Task: estimate the DFT (PBEsol) result for LuScAl2O6 (lutetium scandium aluminum oxide) in Imm2.
Answer: mean atomic volume 10 Å³ per atom

Task: estimate the rVV10 result for Sc2Ge2Te5 in P-3m1.
Answer: CBM effective mass 0.52 m0

Task: estimate the DFT (PBEsol) result for Ga2AlP2Sb in Imm2.
Answer: formation energy per atom -0.3 eV per atom

Task: estimate the r2SCAN meta-GGA result for KMnZr2F11 (potassium manganese zirconium fluoride) in P-1.
Answer: calculated gap between occupied and unoccupied bands at the sampled k-points (may overestimate the band gap, reported as 0 below 0.1 eV) 3.98 eV

Task: estimate the r2SCAN meta-GGA result for Cu2GaAlO4 (copper gallium aluminum oxide) in P-3m1 (remark: doubtful).
Answer: harmonic average of the effective mass of holes over crystal directions 4.133 m0

Q: What does DFT-LDA give for ZrTe2 in P-3m1 (remark: without LO-TO splitting)?
A: The ω_max(Γ) is 223 cm⁻¹.

Task: estimate the DFT (PBEsol) result for Li3PS2Se2 in Fmm2 (-4.5% uniaxial strain along [001], other dimensions held).
Answer: harmonic average of the effective mass of holes over crystal directions 0.901 m0

Q: What does r2SCAN meta-GGA give for InAlPBi in R3m (-1.5% biaxial strain in the (0001) plane) (remark: doubtful)?
A: The DOS near E_F (about ±0.2 eV) is 0.012 states/eV per atom.

Task: estimate the DFT (PBEsol) result for an atomically thin sheet of ZnGeSe3 (remark: doubtful).
Answer: E_vac − E_F 6.1 eV

Q: What does DFT (PBEsol) give for ordered Ga0.5Al0.5N in P3m1?
A: The mean atomic volume is 11 Å³ per atom.

Q: What does Stillinger-Weber (force field) give for ordered Cd0.2Zn0.8Se in R3m (-0.5% biaxial strain in the (0001) plane)?
A: The mean atomic volume is 24 Å³ per atom.

Q: What does PET-OMat-S (machine-learned potential) give for the Ag-Ni-Sn compound Ag2NiSn in Fm-3m?
A: The stiffness matrix element C11 is 79.37 GPa, the stiffness matrix element C12 is 100.9 GPa and the stiffness matrix element C44 is 44.67 GPa.

When Pd3Fe (Pm-3m) is measured, the saturation moment per atom is 1.06 μB (Cu3Au type, 300 K).
Q: What does DFT (PBEsol) give for L12 Pd3Fe in Pm-3m?
A: The magnetic moment per atom is 1.1 μB per atom.

Q: What does PET-OMat-S (machine-learned potential) give for MgCdS2 in P4/mmm?
A: The formation energy per atom is -0.9 eV per atom.

Task: estimate the LAK result for the Y-Zr-Al compound Y2Zr3Al3 in Amm2.
Answer: DOS near E_F (about ±0.2 eV) 0.718 states/eV per atom

Task: estimate the r2SCAN meta-GGA result for PZT 50/50 (Pb2ZrTiO6) in I4mm.
Answer: formation energy per atom -2.7 eV per atom